First-principles data

We ran B3LYP-D4/C-PCM with no outer waters on aqueous [Hf(C2H4NO2)(OH)(H2O)4]²⁺ (pentagonal bipyramidal, singlet, ligand bound by 1 O on N and 1 carbonyl O, protonated at amide N; ligand, in any protonation state: acetohydroxamate) and found that its highest normal-mode frequency (harmonic) is 3904 cm⁻¹.
We ran B3LYP-D4/C-PCM with no outer waters on [Ti(C2H3O3)(OH)(H2O)4]²⁺(aq) (octahedral, singlet, ligand bound by 1 alcohol O, protonated at carboxyl O; ligand, in any protonation state: glycolate) and found that its highest normal-mode frequency (harmonic) is 3820 cm⁻¹.
When Co(C2H3O2)2(H2O)4⁺ (aq) (octahedral, singlet, ligand bound by 2 carboxyl O; ligand, in any protonation state: acetate) is calculated with B3LYP-D4/C-PCM with no outer waters, the highest normal-mode frequency (harmonic) is 3778 cm⁻¹.
We ran B3LYP-D4/C-PCM with no outer waters on aqueous [Fe(C6H15NO3)(H2O)5]³⁺ (octahedral, sextet, ligand bound by 1 alcohol O, protonated at alcohol O ×2 and amine N; ligand, in any protonation state: triethanolamine) and found that its highest normal-mode frequency (harmonic) is 3821 cm⁻¹.